crystal	symmetry	system	functional	remark	result
amorphous Ga2O3	-	O atom (neighbours Ga at 1.82 Å (which has 5 O), Ga at 1.90 Å (5 O), Ga at 1.95 Å (5 O)), defect-free, quenched sample 3, 1 eV broadening, energy scale calibrated to ZnO's measured peak	LAK with a full core hole on r²SCAN geometries	not checked against measurements; a learned potential made the glass	oxygen K-edge photoabsorption cross section at peak 1 of 4 0.97 Mb; absolute height of the 2nd of 4 peaks in the oxygen K-edge absorption spectrum 0.89 Mb; photoabsorption cross-section σ at the 3rd of 4 O K-edge peaks 0.81 Mb; absolute height of the 4th of 4 oxygen K-edge XAS peaks 0.51 Mb
Si2H6* → SiH3SiH2* + H* on Si-terminated C54-TiSi2(111) with 5.9 I/nm² preadsorbed	-	slab area 1.36 × 10⁻¹⁴ cm² per cell	harmonic transition-state theory on RPBE//rev-vdW-DF2	the layer has a lower arrangement that the search missed; the surface itself rearranges; the layer rearranges into a higher form than its reference, and a lower one may exist; the reactant is unbound in this method, so this means little	base-10 logarithm of the forward reaction rate constant in s⁻¹ at 200 °C 0.4; base-10 logarithm of the forward reaction rate constant in s⁻¹ at 300 °C 2.3; base-10 logarithm of the forward reaction rate constant in s⁻¹ at 400 °C 3.6
cubic Rh	Fm-3m, no. 225	under [211] uniaxial tensile stress	r2SCAN	run without spin, though a magnetic state lies lower at the highest stress	spacing of the Rh-Rh neighbours stretched most by the load at 0% strain in tension 2.687 Å; spacing of the Rh-Rh neighbours stretched most by the load at 1% strain in tension 2.705 Å; spacing of the Rh-Rh neighbours stretched most by the load at 2.5% strain in tension 2.733 Å; spacing of the Rh-Rh neighbours stretched most by the load at 5% strain in tension 2.781 Å; spacing of the Rh-Rh neighbours stretched most by the load at 7.5% strain in tension 2.829 Å
GeS2 (amorphous)	-	reaction S-S + H2 → S-H + H-S of one molecule with one S-S bond, at one 2.05 Å bond picked for a low transition state and as typical, with the attacked S bonded to 1 S and 1 Ge, and the leaving S to 1 S and 1 Ge at an angle of 100° to the bond, at the transition state	r²SCAN+rVV10	a learned potential made the glass; other bonds change too	net Bader charge of the sulfur atom under attack -0.22 e; atoms-in-molecules (AIM) net charge of the leaving sulfur -0.69 e; Bader charge of the molecule's attacking hydrogen -0.18 e; QTAIM charge of the transferred H atom 0.17 e
α-cristobalite SiO2(101) with 4.9 single silanols per nm²	-	reaction O-ZrI3* + NH3 → O-ZrI2(NH2)* + HI (co-reactant's ligand exchange; following O-H* + ZrI4 → O-ZrI3* + HI; the grafted Zr is bonded to one O and one OH of the surface), 1.63 nm² cell	transition-state theory on rev-vdW-DF2//r²SCAN+rVV10	r2SCAN+rVV10 missed its lab check on barriers; the products lie above the transition state	log10 surface reaction rate constant (s⁻¹, from the adsorbed state, 400 °C) 1.9
reaction Al(N(CH3)2)3* → Al(N(CH3)2)2* + N(CH3)2* on Al-terminated θ-CuAl2(001) precovered with 3.8 N(CH3)2 per nm²	-	slab area 1.83 × 10⁻¹⁴ cm² per cell	RPBE//rev-vdW-DF2	the surface itself rearranges; the layer rearranges into a higher form than its reference, and a lower one may exist; the reactant is unbound in this method, so this means little	intrinsic activation energy of the surface step, from the adsorbed reactant 1.13 eV
hydroxylated α-Al2O3(0001) slab bearing 15.3 bridging OH per square nanometer of surface	-	band of the C-C stretch of CH3 bonded to C (mixed with the rock of CH3 bonded to C; one mode per cell) at the reacting site after the step O-H* + Ru(EtCp)2 → O-Ru(EtCp)* + EtCpH, computational cell 1.4 nm² in area	rev-vdW-DF2	such values missed their lab check in r2SCAN+rVV10; the product may have lower forms	harmonic frequency 959 cm⁻¹
Mg diffusion along the coincidence interface of Mo(110) with Ti-terminated TiN(111)	-	matched at 14:13 surface cells, rotated by 0.8°, TiN strained by 0.2% and -2.7%	RPBE	the same calculation in r2SCAN missed its lab check; an idealized interface	energy difference between substitutional Mg and the most stable state of Mg there 0.00 eV; energy difference between the substitutional Mg–vacancy pair on Mo sites and the most stable state of Mg there 2.23 eV; excess energy of interstitial or interstitialcy Mg over the most favorable Mg state there 4.53 eV
perovskite CaTiO3 with 1 Ca replaced by Nd and 1 Ti by Al in a supercell of 8 formula units	-	one quasirandom arrangement, vanishing stress tensor, sp. gr. P1, pseudocubic directions labeled so that a ≤ b ≤ c	PBEsol	not checked against measurements; the perovskite cell's tilts and polarity may come from its cation order	average cation–anion–cation bond angle between linked octahedra 154.8 °; maximum deviation of the cell angles from 90° 0.8 °
α-In2Se3-type In2SeTe2 monolayer ordered Se-In-Te-In-Te upward	-	AbCaB form (two octahedral metals, centred middle anion), relaxed in-plane lattice, vs. polar form with the bottom metal fourfold	r²SCAN+rVV10	not checked against measurements; rough, as the gap is nearly or fully closed	energy relative to the polar phase 45.14 meV per 5-atom cell
reaction Co(CH3N(CH3)CH2CHN(CH3)CH3)Cl* → CoCl* + CH3N(CH3)CH2CHN(CH3)CH3* on Co(0001)	-	-	optB88-vdW//rev-vdW-DF2	the same calculation in rev-vdW-DF2 missed its lab check; an earlier saddle may be higher	intrinsic activation energy of the surface step, from the adsorbed reactant 0.77 eV
β-Si3N4(0001) covered with NH2 (6.0 nm⁻²) and NH (6.0 nm⁻²)	-	band of the antisymmetric N-H stretch of weakly hydrogen-bonded NH2 bonded to Si (3 modes per cell) at the reacting site before the step N-H* + SiPh(OMe)3 → N-SiPh(OMe)2* + MeOH, computational cell 1.5 nm² in area	r²SCAN+rVV10	such values missed their lab check in r2SCAN+rVV10; rough for a hydrogen-bonded group	anharmonic frequency (Morse estimate) 3441 cm⁻¹
Mg/Mo co-substituted Pca2₁ HfO2 (Mg on 6.25% of cation sites, Mo on 6.25% of cation sites)	-	zero stress, single Hf28Mg2Mo2O64 SQS, single domain, axis 1 ∥ long axis, axis 3 ∥ P (fluorite reference)	r2SCAN	not checked against measurements	33 component of the piezoelectric stress tensor e -1.53 C/m2; 31 component of the piezoelectric stress tensor e -2.80 C/m2; 32 component of the piezoelectric stress tensor e -1.71 C/m2; 15 component of the piezoelectric stress tensor e -0.44 C/m2; 24 component of the piezoelectric stress tensor e 0.65 C/m2
anatase TiO2	I41/amd, no. 141	Ar hopping between interstitial positions, path: the lowest for long-range travel, charge 0	r2SCAN	a rival form or path lies close; not checked against measurements	migration barrier at a hydrostatic volumetric strain of -1.5% 0.722 eV; migration energy at -1% strain under uniaxial stress along [100], most favorable orientation 0.480 eV; migration energy at +1% strain under uniaxial stress along [100], most favorable orientation 0.523 eV
monoclinic (P21/c) ZrO2 with Ga on 6.25% of the cation sites and compensating vacancies on 1.56% of the O sites	-	clamped to the polar phase's (001) plane at -2% biaxial strain, in its own lowest orientation, one quasi-random Zr30Ga2O63 cell	r²SCAN+rVV10	not checked against measurements	relative energy with respect to the ferroelectric Pca2_1 film -21.2 meV per formula unit
Ge dangling bond (backed by two Si and one Ge) with added OH near the interface of SiO2 on relaxed Si0.25Ge0.75(001)	-	0.9 Å from interface 1 on the Si0.25Ge0.75 side	HSE06	one site in one model; the site was built around H, so may be tight; a lower structure may be missing; not checked against measurements	ΔE_rxn for passivation against O2 and H2 molecules at a mid-gap E_F of Si0.25Ge0.75 (negative exothermic) -3.29 eV; passivation energy E_pass (H2O in, 1/2 H2 out, negative = exothermic) at midgap Fermi level of Si0.25Ge0.75 -0.67 eV
diffusion of the pair of substitutional Si and a vacancy on Ru sites along the Σ5 (210)[001] symmetric tilt grain boundary in CsCl-type RuAl	-	-	PBEsol	not checked against measurements	E_seg relative to the same defect in bulk RuAl (negative = bound) -2.91 eV
the reaction SiH3N(CH3)2* → SiH2N(CH3)2* + H* on Si-terminated tetragonal MoSi2(112) precovered with 8.1 CO per nm²	-	1.24 nm² cell	r²SCAN+rVV10//rev-vdW-DF2	the same calculation in rev-vdW-DF2 missed its lab check on clean surfaces' barriers; the layer has a lower arrangement that the search missed; the surface itself rearranges; counts from the reactant's rearranged layer; the top may be too high, as its layer is in a higher form than the reactant's; may include a further rebuilding of the surface; only an estimate, as no saddle converged	transition-state level on the energy profile, with the gas-phase reactant as zero 0.66 eV
amorphous phase of In-Ga-Zn-O with 2:1:3 cation stoichiometry	-	O atom (of a hydroxyl; neighbours Zn at 2.07 Å (which has 4 O), In at 2.18 Å (6 O), In at 2.38 Å (5 O); H at 0.972 Å; 0.97 Å from the defect) at interstitial H (charge -1; as a hydroxyl; nearest metals Zn at 2.5 Å, In at 2.5 Å, Zn at 2.5 Å, Zn at 2.6 Å and In at 2.7 Å)	LAK on r²SCAN geometries	such values missed their lab check; a learned potential made the glass; it may ionize in a larger cell; metals trap two of the electrons, and in HSE06 such forms are almost never as stable as charge +1	¹⁷O C_Q -6.41 MHz; quadrupole asymmetry parameter η 0.23
rearranged form of bare monoclinic HfO2(001), then modified (O replaced by S: 2.8 per nm²)	-	recoil ejection of S from the surface, kick along the outward normal to the S atom, which has 2 S-Hf bonds to the surface and is outermost, 1.06 nm² cell at 0 K, one trajectory after a recoil of 8.662 eV	r²SCAN molecular dynamics	-	magnetisation integrated within the S's atomic spheres at t = 7.59 fs 0.00 μ_B; magnetisation integrated within the S's atomic spheres at t = 15.97 fs 0.00 μ_B; magnetisation integrated within the S's atomic spheres at t = 24.22 fs 0.00 μ_B; magnetisation integrated within the S's atomic spheres at t = 36.74 fs 0.41 μ_B; magnetisation integrated within the S's atomic spheres at t = 53.17 fs 0.80 μ_B; magnetisation integrated within the S's atomic spheres at t = 71.17 fs 0.88 μ_B
an N dangling bond (backed by two Si) near the interface of nitrided SiO2 on Si(110)	-	0.3 Å into the amorphous SiO2 from interface 2, total charge 0, reaction: N-H → bare N + H on a nearby anion	RPBE + transition-state theory with a kT/h prefactor	one path at one site in one model; not checked against measurements	base-10 logarithm of the zero-point-corrected forward rate in s⁻¹ at 125 °C -13.0; base-10 logarithm of the zero-point-corrected forward rate in s⁻¹ at 400 °C -2.2
wurtzite AlN	P63mc	Ta on Al's site, charge +1, spin 1/2, about Cs symmetry, nucleus: Al with 4 N at 1.87 to 1.91 Å, 3.03 Å from the atom with the most spin	HSE06	the isotropic part lacks core polarization	isotropic component of the aluminum-27 hyperfine interaction 39.8 MHz; axial part b of the aluminum-27 hyperfine interaction (A∥ = A_iso + 2b) 1.14 MHz
reaction MoCp(CO)2(NO)* + O* → Mo(cyclo[CCHCHCHCH])(CO)2(NO)* + OH* on Mo(110) precovered with 11.4 O per nm²	-	slab area 1.75 × 10⁻¹⁴ cm² per cell	r²SCAN+rVV10//rev-vdW-DF2	the same calculation in rev-vdW-DF2 missed its lab check on clean surfaces' barriers; the layer rearranges into a higher form than its reference, and a lower one may exist; the layer rearranges into a lower form than its reference; the layer has a lower arrangement that the search missed	E_TS − E_IS, with the reactants adsorbed separately as the initial state 2.34 eV
TiN	Fm-3m, no. 225	ordered Mo-for-Ti substitution (1 per 8 Ti sites), neutral Ti7MoN8 cell of symmetry Fm-3m, in tension along [100], other stresses relaxed	RPBE	-	true stress σ at a tensile strain of 1% 4.83 GPa; true stress σ at a tensile strain of 2.5% 11.0 GPa; true stress σ at a tensile strain of 5% 19.0 GPa; true stress σ at a tensile strain of 7.5% 24.2 GPa; true stress σ at a tensile strain of 10% 27.1 GPa; true stress σ at a tensile strain of 12.5% 28.2 GPa
Ta-site Pd in amorphous Ta50C25N25	-	mean across local environments, one per site	RPBE on r²SCAN geometries	not checked against measurements; a learned potential made the glass	formation energy of the substitutional atom, bulk Pd and Ta references 1.47 eV
tungsten (110) after deposition of 7.1 Cl per nm² onto the bare surface	-	one impact of a neutral 25 eV Ar atom, impinging normally, impact parameters 1.48 Å (Cl, 1.9 Å above the top) and 0.57 Å (W, at the top), slab 0 K, depth below the host's uppermost atom, negative if above	r²SCAN molecular dynamics	one trajectory, not a mean	lattice kinetic energy of the slab at time 1.2 fs 0.00 eV; lattice kinetic energy of the slab at time 7.1 fs 0.00 eV; lattice kinetic energy of the slab at time 13 fs 0.01 eV; lattice kinetic energy of the slab at time 19.2 fs 0.23 eV; lattice kinetic energy of the slab at time 26 fs 2.22 eV; lattice kinetic energy of the slab at time 34.1 fs 6.06 eV
bare InP(110)	-	intact adsorbed Hf(NMe2)4, coverage 0.68 per nm²	r²SCAN on r²SCAN+rVV10 geometries	-	vacuum level (VL) shift due to the adsorbate, referenced to the adsorbate-free surface -0.97 eV
amorphous indium zinc oxide with an atomic In:Zn ratio of 2:1	-	O atom (bonded to 2 In and 2 Zn; 2.84 Å from the defect) at interstitial H (charge -1; as H on metal; nearest metals In at 1.9 Å, In at 2.0 Å, In at 2.2 Å, In at 3.0 Å and Zn at 3.3 Å)	r2SCAN	not checked against measurements; a learned potential made the glass; usually not the lowest form at this charge; includes a lasting rearrangement of the glass; without the cell's charged background, about 0.2 eV higher per unit of positive charge; with the core hole its sign may differ	O 1s binding energy shift in the initial-state approximation, relative to the O mean in the pristine film 0.06 eV; initial-state O 1s core-level binding energy shift relative to the same atom in the defect-free structure 0.15 eV
diamond-cubic Ge	-	nearest-neighbor As_Ge–Sb_Ge pair, at the measured lattice, charge 0, atom: Sb with 3 Ge at 2.62 to 2.63 Å, part of the defect	HSE06 ΔSCF on r²SCAN geometries	such values missed their lab check, which had only other elements; one k-point can split like atoms by about 0.3 eV	Sb 3d BE shift referenced to the antimony-on-germanium defect with charge +1 -0.93 eV
hexagonal Ti2AlN	P63/mmc, no. 194	vacancy-mediated Rh diffusion, on the Al sublattice, in a pair with one Al vacancy	RPBE on r²SCAN geometries	the same calculation in r2SCAN missed its lab check; diffusion in real samples may be far faster	activation energy for diffusion including the vacancy formation energy relative to bulk aluminum 3.76 eV
monoclinic P21/c Hf0.75Zr0.25O2 doped with 3.12% Si on the cation sites	-	unstressed, disorder represented by a single Hf23Zr8SiO64 quasirandom cell	r²SCAN+rVV10	-	effective coordination number of silicon 4.9; average bond distance of Si to its bonded neighbors 1.790 Å; effective coordination number of hafnium 6.6; average bond distance of Hf to its bonded neighbors 2.121 Å; effective coordination number of zirconium 6.7; average bond distance of Zr to its bonded neighbors 2.132 Å
amorphous indium gallium oxide with an atomic In:Ga ratio of 1:2	-	Ga atom (bonded to 4 O; 3.36 Å from the defect) at interstitial H (charge -1; as H on metal; nearest metals Ga at 1.5 Å, Ga at 2.5 Å, Ga at 3.0 Å, Ga at 3.1 Å and Ga at 3.3 Å)	r2SCAN	such values missed their lab check; a learned potential made the glass; usually not the lowest form at this charge; the sign means little, as η is near 1	⁷¹Ga NMR quadrupolar coupling parameter C_Q -12.1 MHz; quadrupole asymmetry parameter η 0.92